DFT results

| Crystal | Space group | Case | Method | Remark | Result |
|---|---|---|---|---|---|
| otherwise H-covered Si(110) | - | band of the rock of SiH3 bonded to Ge (mixed with the rock of SiH3 bonded to Si; 2 modes per cell) at the reacting site after the step Si2H6(g) → SiH3* + SiH3* (at two bonded surface atoms (bare Si and bare Ge)), 1.3 nm² cell | r2SCAN+rVV10 | not checked against measurements; the product may have lower forms | infrared band strength per cell for out-of-plane polarisation 1.4 km/mol |
| F-terminated m-HfO2(-111) (18.3 F nm⁻²) | - | C atom (bonded to 2 O and C) of intact adsorbed EtCOOH, coverage 0.76 per nm² | r2SCAN ΔSCF on r2SCAN+rVV10 geometries | not checked against measurements; the surface is metastable, as it has a lower form; a bond of the surface opens | initial-state part of the C 1s shift (relative to C bonded to 2 O and C in gaseous EtCOOH) 2.52 eV |
| amorphous InGaZnO_x (In/Ga/Zn molar ratio 3/2/1) | - | O atom (bonded to 1 In and 2 Ga; 3.90 Å from the defect) at interstitial H (charge +1; as a hydroxyl; nearest metals Zn at 2.4 Å, In at 2.6 Å, Zn at 2.8 Å, Ga at 3.2 Å and Ga at 3.4 Å) | HSE06 on r2SCAN geometries | such values missed their lab check; a learned potential made the glass | ¹⁷O C_Q 4.96 MHz |
| tetragonal P42/nmc phase of Hf0.5Zr0.5O2 with Sr on 3.12% of the cation sublattice, 1.56% of O sites vacant for charge compensation and a further 1.56% vacant without compensation | - | stress-free, one quasi-random Zr16Hf15SrO62 cell | r²SCAN | not checked against measurements; the tetragonal cell is distorted, and is tetragonal only on average | orientationally averaged ε∞ 5.06 |
| low-cristobalite SiO2(101) (single-silanol coverage: 4.9 nm⁻²) | - | band of the O-H stretch of weakly hydrogen-bonded OH bonded to Si (3 modes per cell) at the reacting site after the step O-SiMe3* + Si2Cl6 → O-Si(SiCl3)Cl2* + SiMe3Cl (earlier: SiMe3(NMe2) binds at O-H and loses NMe2 as HNMe2; SiCl3 = trichlorosilyl), 1.6 nm² cell | r2SCAN+rVV10 | such values missed their lab check in r2SCAN+rVV10; the product may have lower forms | harmonic vibrational frequency (intensity-weighted average) 3755 1/cm; harmonic wavenumber ν̃ of the deuterated analogue (D instead of H) 2735 1/cm |
| host Si-O bond close to the interface of an amorphous Al2O3 film on amorphous SiO2 | - | 0.4 Å into the amorphous Al2O3 from interface 1, total charge 0, reaction: Si-O + H2O → Si-OH + H-O | r2SCAN + harmonic transition-state theory | one path at one site in one model; only H's modes are counted, with one too many at the saddle; no tunnelling; not checked against measurements | forward H/D kinetic isotope effect at 125 °C 1.1; forward H/D kinetic isotope effect at 400 °C 1.0; reverse H/D kinetic isotope effect at 125 °C 1.0; reverse H/D kinetic isotope effect at 400 °C 1.0 |
| [Ir(H2O)6]^3+ + C6H5N3 <=> [Ir(C6H5N3)(H2O)5]^3+ + H2O (aqueous) | - | ligand, in any protonation state: benzotriazole | ωB97M-V/SMD//B3LYP-D4 with 12 explicit outer waters | this method missed its lab check; the method's mean absolute error on like measurements is 2.5 log units | log K for binding at 25 °C 9.5; standard Gibbs energy of reaction (ΔrG°) at 25 °C -54.1 kJ/mol |
| protolytic elimination of HF from RuOF3I + HI to form RuOF2I2 in the gas phase | - | - | transition-state theory with Eckart tunneling on PW6B95-D3(BJ)//ωB97X-D3(BJ) | the same calculation in ωB97M-V missed its lab check on rates | log10 rate constant (cm3 molecule-1 s-1, 100 °C, high-P limit) -18.0; log10 rate constant (cm3 molecule-1 s-1, 200 °C, high-P limit) -17.2; log10 rate constant (cm3 molecule-1 s-1, 300 °C, high-P limit) -16.5; log10 rate constant (cm3 molecule-1 s-1, 400 °C, high-P limit) -16.1 |
| reaction Ni(CH2CHCH2)(Cp)* → Ni(CH2CHCH2)* + (Cp)* on Si-terminated NiSi2(111) precovered with 5.2 CH2CHCH2 per nm² | - | 1.15 nm² cell | optB88-vdW//rev-vdW-DF2 | the same calculation in rev-vdW-DF2 missed its lab check on clean surfaces' barriers; counts from the reactant's rearranged layer; the top may be too high, as its layer is in a higher form than the reactant's; the search may have missed a lower arrangement of the layer; a lower path may have been missed; only an estimate, as no saddle converged | apparent activation energy relative to the gas-phase reactant 3.42 eV |
| 2H-MoS2 | No. 194 | complex formed by a F atom occupying a S lattice site and an O atom occupying a S lattice site, 2H polytype, at the measured lattice, charge -1, atom: F with 2 Mo at 2.14 Å and 1 O at 2.55 Å, part of the defect | HSE06 ΔSCF on r2SCAN geometries | such values missed their lab check, which had only other elements | ΔEB(F 1s) relative to F_S (q = -1) 0.35 eV |
| AlMo3 | No. 223 | Ca atom occupying an Al lattice site | PBEsol on r2SCAN geometries | not checked against measurements | dissolution energy of Ca with elemental bulk Ca and Al as reference states 4.59 eV |
| InGaZnO4 | P2/m | N on O's site next to N on O's site, Ga and Zn ordered in rows, charge +1, spin 1/2, on the O site with 2 Ga and 2 Zn at a mean 1.99 Å and the O site with 2 Ga and 2 Zn at a mean 1.99 Å, about C2h symmetry, nucleus: Ga with 5 O at 1.88 to 2.16 Å, 3.55 Å from the atom with the most spin, mean of 4 alike | r2SCAN on HSE06 geometries | the sign means little, as η is near 1 | e²qQ/h for ⁶⁹Ga -8.13 MHz |
| sublimation Ga2(C7H16NO)2(tBu)4(s) → Ga2(C7H16NO)2(tBu)4(g) (C7H16NO has SMILES CC(C)(C)NCCC[O-]) | - | molecular crystal, space group C2/c, 4 formula units per primitive cell, an ordered model of a disordered crystal | PBE0-D4//rev-vdW-DF2 | the same calculation in rev-vdW-DF2 missed its lab check on differences between like compounds | electronic energy change on sublimation (no vibrational terms) 147.8 kJ/mol; Δ_subH at 298 K (approximated by static Δ_subE − 2RT) 142.8 kJ/mol; D4 London dispersion contribution to the sublimation energy (no vibrations) 164.6 kJ/mol |
| a shorted capacitor of polar (Pca21) ZrO2 (001) between W(110) electrodes | - | 8 cation planes thick, bcc W strained to fit the film, abrupt single-domain model, polarization counted from cubic fluorite, with 1/2 N added for each outermost cation at its top interface | r2SCAN+rVV10 | not checked against measurements | average electron barrier of the two contacts, poled up minus poled down -0.19 eV; [E(P↑) − E(P↓)]/A 0.01 J m⁻²; bias VTE on the top electrode for degenerate ±P states (linear approximation) -0.01 V |
| the gas-phase ion-pair formation e⁻ + GaMe2(iPr-amd) → GaMe2⁺ + iPr-amd⁻ + e⁻ | - | iPr-amd: N,N'-diisopropylacetamidinato | ωB97M-V//ωB97X-D3(BJ) | not checked against measurements | 0 K thermochemical limit for the reaction 8.27 eV |
| second transition state in the aqueous cleavage of the Si-N bond of SiCl(OH)2-NHSiH3 (a cluster model of nitride with leftover Cl) by H2PO4⁻ | - | 3 further explicit waters, etchant at 1 mol/L, associative path; at this point: H transfer | B3LYP-D4/C-PCM | - | Si(central)–N(leaving) bond length 1.796 Å; modulus of the imaginary frequency ωi 939 1/cm |
| wurtzite AlN | - | complex formed by a Ca atom occupying an Al lattice site and a Zn atom occupying an Al lattice site, charge -1, spin 1/2, about Cs symmetry, nucleus: Al with 4 N at 1.87 to 1.90 Å, 4.5 Å from the atom with the most spin, mean of 2 alike | HSE | rough, as it's sensitive to the k-mesh; the isotropic part lacks core polarization | principal ²⁷Al hyperfine coupling of smallest magnitude 1.15 MHz; intermediate-magnitude principal component of A(²⁷Al) 1.16 MHz; largest-magnitude principal value of the ²⁷Al hyperfine tensor 4.89 MHz |
| pristine TiN(100) | - | C atom (in C2H6N; bonded to 3 H and N; one of 2 alike) of the adsorbed product of the step Zr(NMe2)4 → Zr(NMe2)3* + NMe2*, coverage 0.86 per nm² | RPBE ΔSCF on r2SCAN+rVV10 geometries | not checked against measurements; the program warned about the relaxation's electronic state; the product may have lower forms; the hole is probably overscreened in this small cell | core-level C 1s binding-energy shift (relative to C bonded to 3 H and N in gaseous Zr(NMe2)4, a mean over 8 such atoms, after adding the adsorbate-free surface's work function) -2.12 eV |
| gas-phase dissociation MgCp(iPr) → MgCp + iPr | - | - | B2GP-PLYP-D3(BJ)//ωB97X-D3(BJ) | not checked against measurements | D_0 2.17 eV |
| Mg-doped antipolar orthorhombic Pbca ZrO2 with 6.25% Mg on the cation sites and 3.12% charge-compensating O vacancies on the O sites | - | clamped to the polar phase's (001) plane at +2% biaxial strain, in its own lowest orientation, one quasi-random Zr30Mg2O62 cell | HSE06 on r2SCAN+rVV10 geometries | not checked against measurements | computed band gap Eg (counting any defect levels) 5.1 eV |
| pristine MgO(100) | - | surface O atom (bonded to 5 Mg, and to Cl of the adsorbate; 0.2 Å above the adsorbate-free surface's top heavy atom) beside intact adsorbed ClF3, coverage 0.71 per nm² | r2SCAN ΔSCF on r2SCAN+rVV10 geometries | its lab check passed, but had no case like this; at best metastable, as a reacted form is lower; less sure, as electrons probably drifted into a level that the hole pulls down | O 1s binding energy (referenced to the vacuum level of the adsorbate-free surface, calibrated to one measured line) 535.15 eV; O 1s BE shift from the substrate signal 1.28 eV; relaxation contribution to the O 1s chemical shift with respect to the substrate peak -0.69 eV |
| monoclinic ZrO2 | P21/c | N on O's site next to Si on Zr's site, charge +2, spin 1/2, on the O site with 3 Zr at a mean 2.09 Å, about C1 symmetry, nucleus: O with 3 Zr at 2.05 to 2.13 Å, 2.66 Å from the atom with the most spin | r2SCAN on HSE06 geometries | - | eQV_zz/h at the ¹⁷O nucleus -0.93 MHz; site spin magnetisation (Voronoi-cell integration) 0.021 electrons |
| Ir(100) with adsorbed CHCHCHCHCCH2C | - | - | r2SCAN+rVV10//rev-vdW-DF2 | the same calculation in rev-vdW-DF2 missed its lab check | formation energy ΔEf with respect to gaseous CH4 and H2 5.48 eV |
| CuAl2 (θ phase) (211) twin boundary with Pd on Al sites | - | substituting for Al 1.5 Å from the boundary plane, one solute atom per 0.74 nm² | r²SCAN | not checked against measurements | bulk-to-segregation-site energy difference for the solute, substitutional in bulk CuAl2 as reference (negative = exothermic segregation) -0.44 eV |